Simulation summary

formula & system & functional & remark & result \\
\hline
initially bare Cu(111), then modified (added Cl: 1.5 per nm²) & recoil ejection of Cl from the surface, kick along the outward normal to the Cl atom, which has 3 Cl-Cu bonds to the surface and is outermost, 0.66 nm² cell at 0 K & r2SCAN molecular dynamics & not checked against measurements & outward kinetic energy left to the Cl once it has escaped (estimated after a recoil of 3.672 eV) 0.10 eV; outward kinetic energy left to the Cl once it has escaped (estimated after a recoil of 5.158 eV) 1.63 eV \\
Cl:Si0.5Ge0.5(100)-2×1 with one terminal Cl on each of the two atoms of every dimer & recoil ejection of Cl from the surface, kick 25° from the outward normal at a random open azimuth to the Cl atom, which has 1 Cl-Ge bond to the surface and is outermost, 1.22 nm² cell at 0 K & r2SCAN molecular dynamics & not checked against measurements & outward kinetic energy left to the Cl once it has escaped (estimated after a recoil of 4.577 eV) 0.09 eV; outward kinetic energy left to the Cl once it has escaped (estimated after a recoil of 4.916 eV) 0.37 eV; outward kinetic energy left to the Cl once it has escaped (estimated after a recoil of 5.821 eV) 1.12 eV \\
Si(100)-(2×1), with one OH and one H on each dimer, and every OH on the same side of the row, then modified (OH replaced by Cl: 1.7 per nm²) & recoil ejection of Cl from the surface, kick along the outward normal to the Cl atom, which has 1 Cl-Si bond to the surface and lies 0.10 Å below the highest atom, 1.18 nm² cell at 0 K & r2SCAN molecular dynamics & not checked against measurements & outward kinetic energy left to the Cl once it has escaped (estimated after a recoil of 5.115 eV) 0.28 eV; outward kinetic energy left to the Cl once it has escaped (estimated after a recoil of 6.158 eV) 1.41 eV \\
β-Si3N4(0001) with 6.0 NH2 and 6.0 NH per nm², then modified (added HCl: 0.7 per nm²) & recoil ejection of Cl from the surface, kick along the outward normal to the Cl atom, which has no covalent bonds to the surface and is outermost, 1.50 nm² cell at 0 K & r2SCAN molecular dynamics & not checked against measurements & outward kinetic energy left to the Cl once it has escaped (estimated after a recoil of 5.736 eV) 0.06 eV; outward kinetic energy left to the Cl once it has escaped (estimated after a recoil of 6.052 eV) 0.37 eV; outward kinetic energy left to the Cl once it has escaped (estimated after a recoil of 7.943 eV) 2.22 eV \\
initially bare TiN(100), then modified (N replaced by 3 Cl: 1.4 per nm²) & recoil ejection of Cl from the surface, outermost Cl atom with 1 Cl-Ti bond to the surface, recoil along the outward surface normal, 0.71 nm² cell, 0 K & r2SCAN molecular dynamics & not checked against measurements; the fragment may still share charge with the slab where its flight was stopped & outward kinetic energy left to the Cl once it has escaped (estimated after a recoil of 4.37 eV) 0.18 eV \\
initially bare monoclinic HfO2(-111), then modified (O replaced by 2 Cl: 0.8 per nm²) & recoil ejection of Cl from the surface, Cl bonded to 2 Hf atoms of the slab and 0.20 Å lower than the highest atom, initial velocity along the outward normal, 1.31 nm² supercell, T = 0 K & r2SCAN molecular dynamics & not checked against measurements & outward kinetic energy left to the Cl once it has escaped (estimated after a recoil of 8.265 eV) 1.99 eV \\
surface obtained by adding 7.9 Cl atoms per nm² to bare Ru(0001) & recoil ejection of Cl from the surface, primary knock-on atom Cl in the topmost position, 3 Cl–Ru bonds to the slab, directed along the normal toward vacuum, 0.76 nm² cell, 0 K & r2SCAN molecular dynamics & not checked against measurements & outward kinetic energy left to the Cl once it has escaped (estimated after a recoil of 3.513 eV) 0.16 eV; outward kinetic energy left to the Cl once it has escaped (estimated after a recoil of 4.802 eV) 1.47 eV \\